Calculated properties

At the r2SCAN+D4 level, the (0001) Bi₃Po₂Te₂ surface (space group R3̄m, #166) shows a work function of 4.0 eV.